First-principles data

PBEsol+D3(BJ)-ATM run on Ru3Rh (Pm-3m) (remark: doubtful) finished: mixing energy relative to Ru and Rh in the Fm-3m structure = -11.14 meV per atom